With HSE06 hybrid DFT, we obtain for monoclinic (P21/c) Hf0.5Zr0.5O2 with Gd on 3.12% of the cation sites, Sc on 3.12% of the cation sites and compensating vacancies on 1.56% of the O sites (stress-free, one quasi-random Hf15Zr15GdScO63 cell) (remark: not checked against measurements; 4f levels left out) a calculated band gap E$_g$ (counting any defect levels) of 5.20 eV.
Calculations on an adlayer of atomic Cl on Hf/N-terminated HfN(100) (1.03 nm² cell) with optB88-vdW//rev-vdW-DF2 (remark: not checked against measurements; the program warned about an electronic state) yield an average formation energy per adsorbed species at 1.0 per square nanometre, relative to Cl$_2$ in the gas phase of -3.47 eV, an average formation energy per adsorbed species at 1.9 per square nanometre, relative to Cl$_2$ in the gas phase of -3.42 eV, an average formation energy per adsorbed species at 3.9 per square nanometre, relative to Cl$_2$ in the gas phase of -3.35 eV, an average formation energy per adsorbed species at 4.9 per square nanometre, relative to Cl$_2$ in the gas phase of -3.32 eV, an average formation energy per adsorbed species at 6.8 per square nanometre, relative to Cl$_2$ in the gas phase of -3.15 eV and an average formation energy per adsorbed species at 7.8 per square nanometre, relative to Cl$_2$ in the gas phase of -3.12 eV.
Calculations on the pre-reaction complex for the gas-phase reaction CH$_3$CH$_2$OH + Si(O)(OSiH$_3$)$_2$ → Si(OH)(OSiH$_3$)$_2$(OCH$_2$CH$_3$) (singlet; second reactant: a molecular model of a silanone, which is an Si=O; surface modeled: silica) with r2SCAN-D4//ωB97X-D3(BJ) (remark: not checked against measurements) yield an enthalpy change from the free reactants at 298 K of -116.0 kJ/mol.
Calculations on hexagonal Nb$_5$Ge$_3$B in P6$_3$/mcm (r2SCAN structure) with PBEsol + Boltzmann transport with a constant mean free path (remark: not checked against measurements) yield a Δρ$_⊥$/ρ$_0$ (orbital, averaged over three axes, Bλ = 100 T·nm) of 4.6 %, a Δρ$_⊥$/ρ$_0$ (orbital, averaged over three axes, Bλ = 1000 T·nm) of 88 %, a longitudinal orbital magnetoresistance Δρ/ρ at Bℓ = 100 T nm, averaged over three axes of 2.3 % and a longitudinal orbital magnetoresistance Δρ/ρ at Bℓ = 1000 T nm, averaged over three axes of 29 %.
With r2SCAN+rVV10, we obtain for a surface Ru atom (bonded to 9 Ru, and to Cl of the adsorbate; level with the adsorbate-free surface's top heavy atom; one of 4 alike) beside intact adsorbed HfCp2Cl2 on Ru(0001) (clean surface) (coverage 0.99 per nm²) (remark: at best metastable, as a reacted form is lower) a shortest Ru-Ru bond distance of 2.58 Å, a maximum Ru–Ru bond length of 2.73 Å and a bond length between surface Ru and adsorbate Cl of 2.51 Å.
Calculations on gaseous TiCl2(OH) (name: dichloro(hydroxo)titanium) with r2SCAN-D4//ωB97X-D3(BJ) (remark: not checked against measurements; a structure keeps a stray imaginary mode) yield an AEA of 1.20 eV and a vertical detachment energy of the anion of 1.65 eV.
Calculations on an O atom (bonded to 3 In; 2.57 Å from the defect) at interstitial H (charge -1; as a hydroxyl; nearest metals In at 2.3 Å, In at 2.5 Å, Zn at 2.5 Å, In at 2.6 Å and In at 2.8 Å) in amorphous In-Ga-Zn-O (In:Ga:Zn = 4:2:3) with HSE06 on r2SCAN geometries (remark: such values missed their lab check; a learned potential made the glass; metals trap two of the electrons, and in HSE06 such forms are almost never as stable as charge +1) yield a ¹⁷O NMR quadrupolar coupling parameter C_Q of 4.13 MHz.
Calculations on MoOCl4 adsorbed on a full inhibitor layer of acetic acid (bound by AcOH → C2H3O2* + ½ H2; 7.4 per nm²), less one molecule per cell, on bare W(110) slab (1.48 nm² cell, gas at 10 Pa) with transition-state theory on r2SCAN+rVV10 (remark: not checked against measurements; each molecule is taken to wait as the bound ion; the adsorbed precursor is ionized, so this holds only at about one per cell; with estimated vibrations) yield a log10 θ$_{mol}$,eq (fractional, non-reactive) at 400 °C of 0.0.
With r2SCAN+rVV10, we obtain for a 4-atom Sb cluster on TiN(111), with a full layer of NH in the places of the next N (lowest form found, unreacted with the surface) (remark: this method missed its lab check; an idealized termination) an energy released per atom when isolated adatoms aggregate into the cluster (positive if exothermic) of 2.05 eV, a reaction energy for cluster(N) → cluster(N−1) + isolated adatom, all adsorbed of 3.06 eV, an average energy per atom needed to remove all atoms of the cluster from the surface to vacuum as free atoms of 2.43 eV and a dissociation energy into adsorbed 2-atom and 2-atom clusters of 2.82 eV.
Calculations on an O vacancy holding one H in amorphous In-Zn oxide (In:Zn = 1:3) (mean over 3 sites with 4 Zn around the site, Fermi level at the conduction band minimum, against ½O2 and ½H2) with HSE06 hybrid DFT (remark: a learned potential made the glass; not checked against measurements) yield an energy required to form the defect in charge state +1 of 3.06 eV.
Calculations on an O atom (bonded to 1 In, 1 Ga and 1 Zn; 3.78 Å from the defect) at interstitial H (charge +1; as a hydroxyl; nearest metals Ga at 2.5 Å, Zn at 2.6 Å, Zn at 2.7 Å, In at 2.7 Å and Zn at 3.1 Å) in am-InGaZnO$_4$ with LAK on r2SCAN geometries (remark: such values missed their lab check; a learned potential made the glass) yield a ¹⁷O NMR quadrupolar coupling parameter C_Q of 3.15 MHz.
With detailed balance with unit sticking on RPBE//rev-vdW-DF2, we obtain for PF$_3$/Ir(111) (remark: the same calculation in rev-vdW-DF2 missed its lab check on binding energies) a log10 of the desorption rate constant in s⁻¹ at 200 °C of 3.6, a log10 of the desorption rate constant in s⁻¹ at 300 °C of 5.8 and a log10 of the desorption rate constant in s⁻¹ at 400 °C of 7.4.
Calculations on the reaction SiH3CH3(g) → SiH2CH3* + H* (dissociative adsorption; SiH2CH3 goes to the Ge atom and H to the Si atom) at neighbouring atoms of two dimers in one row (bare Si and bare Ge) on clean (001) surface of silicon with 2×1 periodicity (2.36 nm² cell) with r2SCAN+rVV10 (remark: a state with two lone dangling bonds may have a lower, spin-polarized form) yield a new Si-Ge bond length in the product of 2.37 Å and a new H-Si bond length in the product of 1.49 Å.
With r2SCAN-D4//ωB97X-D3(BJ), we obtain for the electron-induced cleavage of a free AlCl2(NH3) molecule into neutral AlCl2, the NH3⁺ fragment ion and 2 outgoing electrons (remark: not checked against measurements) a 0 K thermochemical threshold energy of 11.13 eV.
With r2SCAN-D4//ωB97X-D3(BJ), we obtain for the gas-phase dissociative electron attachment e⁻ + [InI3]2 → InI3⁻ + InI3 (remark: not checked against measurements) a 0 K thermochemical threshold energy of -1.62 eV.
With RPBE//rev-vdW-DF2, we obtain for surface-bound SiF$_2$ on silicon-terminated C54-TiSi$_2$(111) (remark: the same calculation in rev-vdW-DF2 missed its lab check on binding energies) a harmonic-oscillator adsorption free energy at 10 Pa, 200 °C of 0.04 eV, a harmonic-oscillator adsorption free energy at 10 Pa, 300 °C of 0.29 eV and a harmonic-oscillator adsorption free energy at 10 Pa, 400 °C of 0.53 eV.
Calculations on missing O atom with H added, near the boundary of amorphous HfO$_2$ on amorphous InGaZnO$_4$ (2.4 Å into the amorphous InGaZnO4 from interface 1) with r2SCAN meta-GGA (remark: one site in one model; includes a wider rearrangement of the stack; a lower structure may be missing; the passivant doesn't stay bonded at the defect; its depth differs with its charge; not checked against measurements) yield a reaction energy for defect passivation using H$_2$ molecules as source or sink of atoms, Fermi level at the middle of the amorphous InGaZnO$_4$ band gap (exothermic negative) of -1.86 eV.
With RPBE, we obtain for MeSH adsorbed on bare β-Mo2N(001) (coverage 0.69 per nm², intact) (remark: the surface is metastable, as it has a lower form; at best metastable, as a reacted form is lower in r2SCAN+rVV10) a shortest interfacial S-Mo bond, adsorbate S to substrate Mo of 2.56 Å.
With r2SCAN+rVV10, we obtain for an inhibitor layer of butylamine (bound by BuNH2 → C4H10N* + ½ H2) on bare Cu(111) (1.48 nm² cell) (remark: this method missed its lab check on layers' densities and losses; the full layer is unfavourable at 200 °C and 100 Pa) a saturation density of molecules, until sites are exhausted or further molecules bind over 0.5 eV more weakly than the first of 6.1 molecules per nm².
Calculations on Co at the Hf position in monoclinic HfZrO$_4$ in Pc (net spin 5 μB at charge 0 and 4 μB at charge -1) with r2SCAN meta-GGA (remark: the same atoms are lower as another defect; the spin is unsure; this method missed its lab check) yield an acceptor ionization energy (-1/0) of 0.58 eV and a transition level ε(-1/0) measured down from the CBM of 3.88 eV.
With r2SCAN+rVV10, we obtain for the band of the antisymmetric N-H stretch of NH2 bonded to Si (one mode per cell) at the reacting site after the step NH3(g) → NH2* + H* (at two bonded surface atoms (bare Si and bare Si)) on Si(110) slab with H atoms on the remaining surface sites (1.3 nm² cell) (remark: the product may have lower forms) a mean internuclear distance r of the bonds taking part in the stretch of 1.011 Å and a Cartesian force constant of the bonded pair projected onto the bond axis of 41.8 eV/Å².
Calculations on one N2 molecule in Al$_2$O$_3$ in non-crystalline form (at one cell's bottleneck, centred 1.42 Å from the nearest atom of the undisturbed glass, closest contact N to Al 1.99 Å) with transition-state theory on r2SCAN+rVV10 (remark: not checked against measurements; a learned potential made the glass; bonds of the glass change; for the intact gas, which may also react with the glass; one of the path's saddles is unconfirmed, so the barrier may be too low; a lower path may be missing; uncertain by an order of magnitude or more; a real film may be far more permeable) yield a log10 of that cell's dilute-gas permeability in mol/(m s Pa) at 25 °C of -91.3, a log10 of that cell's dilute-gas permeability in mol/(m s Pa) at 200 °C of -63.5 and a log10 of that cell's dilute-gas permeability in mol/(m s Pa) at 400 °C of -49.3.
With RPBE//rev-vdW-DF2, we obtain for CH$_2$CH* dissociation into CH$_2$* and CH* on Mo(321) (remark: not checked against measurements) a reaction energy with each species adsorbed separately of -0.20 eV.
Calculations on Pca2_1 ZrO$_2$:(La,Ga) with 3.12% La and 3.12% Ga on the cation sublattice and 1.56% charge-compensating V_O on the O sublattice (stress-free, one quasi-random Zr30LaGaO63 cell) with r2SCAN+rVV10 (remark: not checked against measurements) yield a lattice parameter a of 5.273 Å, a unit-cell edge b of 5.052 Å and a unit-cell dimension along the c axis of 5.103 Å.
With DFT (PBEsol), we obtain for polar orthorhombic HfO$_2$ (space group 29) with cation-site Gd at 6.25% and compensating O vacancies on 1.56% of the O sublattice ((111) film at -1% biaxial strain, one quasi-random Hf30Gd2O63 cell) (remark: not checked against measurements) a lattice parameter a of 5.219 Å, a unit-cell edge b of 5.020 Å and a unit-cell dimension along the c axis of 5.067 Å.
With ωB97M-V/SMD//B3LYP-D4 with no outer waters, we obtain for [Ru(C$_2$H$_4$NO$_2$)$_2$(H$_2$O)$_2$]⁺ dissolved in water (octahedral, doublet, ligand bound by 2 amine N and 2 carboxyl O; ligand, in any protonation state: glycinate) an intrinsic atomic orbital (IAO) charge of the Ru atom of 1.28 e, a mean intrinsic atomic orbital charge per glycinate ligand of -0.35 e, an average IAO charge per water ligand of 0.21 e, an IAO partial charge of the most positively charged hydrogen atom of 0.449 e and a Ru spin population of 0.91.
With PW6B95-D3(BJ)//ωB97X-D3(BJ), we obtain for the reaction of MoOCl$_4$ with CH$_3$OH to form MoO(CH$_3$O)Cl$_3$ and HCl in the gas phase (remark: the same calculation in ωB97M-V missed its lab check on activation energies) an enthalpy of activation at 298 K (singlet pathway, from separated reactants) of 6.4 kJ/mol.
Calculations on the reaction Si-N + HF → Si-F + H-N of one molecule with one Si-N bond in amorphous SiOCN with 11% H (modelled as Si40O40N18C10H14) (at one 1.73 Å bond picked for a low transition state, with the attacked Si bonded to 2 O, 1 N and 1 C, and the leaving N to 3 Si at angles of 107° and 135° to the bond) with r2SCAN+rVV10 (remark: barely checked against measurements; the glass is a bond-switching model; probably about 0.2 eV too low, to judge by coupled cluster on molecules; the highest of 2 saddles; the attacked bond doesn't fully break) yield a ΔE‡ (relative to the separated gas molecule and glass) of 0.02 eV and an E$_{TS}$ − E(lowest state of the molecule beside the bond) of 0.66 eV.
With ωB97X-D3(BJ), we obtain for the gas-phase reaction MoO2Br2 + cyclo[NHSiH2NHSiH2] → MoO2(cyclo[NSiH2NHSiH2])Br + HBr (second reactant: a molecular model of a silazane ring of two Si; surface modeled: silicon nitride) (remark: a structure keeps a stray imaginary mode) an entropy of activation at 298 K and 1 bar (singlet pathway, from separated reactants) of -165.5 J/(mol K) and a ΔE$_{ZPE}$ (singlet TS minus separated reactants) of -11.0 kJ/mol.
Calculations on a Hf atom (bonded to 7 O at 1.92 to 2.77 Å; 3.2 Å from the defect's centre; 0.6 Å into the monoclinic HfO2 from the interface) at interstitial H (charge -1; 1.2 Å into the monoclinic HfO2 from the interface) in a stack of m-HfO$_2$(001) on a-SiO$_2$ with HSE06 hybrid DFT (remark: one small model of the interface) yield a Hf IAO charge (ground state) of 1.64 e.
With a collision-limit estimate on ωB97M(2)//PBE0-D3(BJ) with Lindemann falloff, we obtain for the gas-phase reaction CH3CH(CH3)NHCCH → CH3CHCH3 + CHCNH (remark: not checked against measurements) a log10 of the upper-bound first-order rate constant (s⁻¹) at 300 °C under 100 Pa of N$_2$ of -7.2.
With ωB97M-V/SMD//B3LYP-D4, we obtain for H3PO4-promoted Si–N hydrolysis of the silicon nitride model cluster Si(OH)3-NHSi(OH)3 in water (extra explicit waters: 3, etchant: 1 M, mechanism: associative) (remark: this method missed its lab check; a structure keeps a stray imaginary mode) an electronic energy of the second transition state (Si–N bond breaking with hydrogen transfer) with respect to the isolated reactants of -36.5 kJ/mol.